Simulation summary

CsRb₂Ag₃As₂ (No. 166) was studied in r2SCAN, where its volume equals 31 Å³/atom.

N substituting for O (site 1 of 3) in SrNb₂O₆ (No. 12) (1 out of 18) was studied in r2SCAN, where its net spin moment of the cell equals 1 μB and its largest spin moment on one atom equals 0.532 μB.

Within r2SCAN, a neutral Nb vacancy (next to 3 Nb and 5 W) in Nb11W5 (Pm-3m) (32-atom cell) is found to have a mean outward shift of the defect site's first shell of neighbours of -0.088 Å and a largest shift of a host atom of 0.179 Å.

BaSr₄O₅ (No. 12) was studied in DD-RSH-CAM, where its computed widest gap near the Fermi level equals 5.939 eV and its computed gap between filled and empty levels equals 5.939 eV.

The (001) surface of TaIr (I41/amd) (10.4 Å film) was studied in mBEEF (remark: doubtful: it includes the strain energy of another functional's geometry), where its surface energy equals 2.9 J/m2.

Ti3VSi8 (C2) was studied in BEEF-vdW, where its density of states within about 0.4 eV of the Fermi level equals 0.394 states/eV per atom.

Within r2SCAN, a neutral Ir-on-Sc antisite defect (next to 8 Ru) in Sc₃Ru₂Ir (No. 123) (24 atoms per supercell, pure elements as reference) (remark: doubtful) is found to have a formation energy of 1.1 eV.

A neutral Ga vacancy in a sheet of RhGaSe3 (20-atom cell) was studied in r2SCAN, where its net spin moment of the cell equals 1 μB and its largest spin moment on one atom equals 0.328 μB.

The (100) surface of NaBGeO4 (I-4) (12.1 Å film) was studied in HSE06, where its surface energy equals 1.5 J/m2.

In₂BP₃(100) (No. 119) (slab thickness = 3.7 Å) was studied in PBEsol, where its surface energy equals 0.5 J/m2.

LaAuAl(100) (No. 44) (slab thickness = 6.9 Å) was studied in PBEsol, where its surface energy equals 1.3 J/m2.

Bi substituting for Mo (site 3 of 3) in TaMo3Se8 (Pm) (1 in 6) was studied in r2SCAN+rVV10, where its lattice constant a equals 6.741 Å, its lattice constant b equals 3.465 Å, its lattice constant c equals 11.79 Å, its mean distance from the doped site to its 6 nearest neighbours equals 2.801 Å and its change in volume per atom equals 6.051 %.

Within r2SCAN+D3(BJ), WMoS2Te2 (Pm) is found to have a formation energy of -0.5 eV/atom.

Within r2SCAN+SOC, the neutral N interstitial in Y₃Sc₃IrTe₂ (No. 157) (cell size N_atoms = 27) is found to have a density of states within about 0.4 eV of the Fermi level of 0.752 states/eV per atom.

Pb substituting for In (site 2 of 3) in In₃GaAl₂As₆ (No. 8) (1 out of 9) was studied in r2SCAN, where its computed widest gap near the Fermi level equals 0.485 eV and its computed gap between filled and empty levels equals 0.000 eV.

Ga2AlAsSb2 (C222) was studied in PET-OMat-S (machine-learned potential), where its formation energy equals -0.2 eV/atom.

Within DSH, a neutral Br vacancy in YInSnBr6 (P312) (27-atom cell) is found to have a computed gap between filled and empty levels of 2.446 eV, a net spin moment of the cell of 1 μB and a largest spin moment on one atom of 0.311 μB.

The (100) surface of Nb2W6Mo3 (C2/m) (14.2 Å film) was studied in PBEsol, where its density of states within about 0.2 eV of the Fermi level equals 0.654 states/eV per atom.

A neutral vacant Ga site in Zr₆FeGa₂ (No. 189) (cell size N_atoms = 27) was studied in r2SCAN, where its mean outward shift of the defect site's first shell of neighbours equals -0.022 Å and its largest shift of a host atom equals 0.197 Å.

Within r2SCAN+SOC, Ti substituting for Nb in NbPt₆In (No. 123) (1 out of 4) (remark: doubtful: it includes the strain energy of another functional's geometry) is found to have a substitution energy of -1.0 eV.

Within HSE06, Na2FeBr4 (Cmmm) is found to have a largest spin moment on one atom of 3.712 μB.

Within r2SCAN+D3(BJ)-ATM, cubic TaC is found to have a density of states within about 0.4 eV of the Fermi level of 0.304 states/eV per atom.

A (100) film of CaScTaIr2 (about 9 Å thick, with Cu for the outermost Ir) was studied in LDA, where its density of states within about 0.2 eV of the Fermi level equals 0.952 states/eV per atom and its largest spin moment on one atom equals 0.000 μB.

Ag₆Al (No. 148) was studied in MS0, where its computed band gap equals 0.0 eV.

Se substituting for P in In₃N₂P (No. 9) (1 out of 6) was studied in BEEF-vdW (remark: doubtful: it includes the strain energy of another functional's geometry), where its substitution energy equals -0.4 eV.

Within r2SCAN+rVV10, a neutral Sb-on-Co antisite defect (7-fold site) in Nb₄Co₅Sb₅ (No. 82) (cell size N_atoms = 28) (remark: doubtful: the moment doesn't fit the electron count, so bands are partly filled on this k-mesh) is found to have a net spin moment of the cell of 1.109 μB and a largest spin moment on one atom of 0.267 μB.

Within r2SCAN, RbLiBr₂ (No. 71) is found to have a formation energy of -2.0 eV/atom.

Tl substituting for In in La₂Ir₄InGa₃ (No. 115) (1 out of 4) was studied in r2SCAN+SOC, where its density of states within about 0.4 eV of the Fermi level equals 0.465 states/eV per atom.

Within rigid-ion Morse (force field), GeSiO₄(010) (No. 65) (slab thickness = 9.2 Å) is found to have a surface energy of 2.0 J/m2.

BaRhAg₂In₄(11-20) (No. 166) (slab thickness = 9.2 Å) was studied in HSE06, where its computed band gap equals 0.0 eV.

The (0001) surface of La8Ir3 (R-3) (12.2 Å film) was studied in PBEsol, where its density of states within about 0.2 eV of the Fermi level equals 1.331 states/eV per atom.

NaLiBe₂As₂(11-20) (No. 164) (slab thickness = 3.8 Å) was studied in sX-LDA, where its computed smallest direct gap equals 2.002 eV.